Calculated properties

## non-crystalline In-Zn oxide of metal composition In:Zn = 5:1, O atom (bonded to 3 In and 1 Zn at 2.01 to 2.28 Å), defect-free, quenched sample 6
LAK on r2SCAN geometries results
remark: such values missed their lab check; a learned potential made the glass
quadrupole coupling C_Q of ¹⁷O: -1.57 MHz

## interstitial Pt solute atom in hydrogen-containing amorphous silicon nitride (SiN:H, 20% H), charge 0, mean over cells
PBEsol on r2SCAN geometries results
remark: not checked against measurements; the glass is a bond-switching model
barrier to migrate 10 Å from its lowest site: 3.25 eV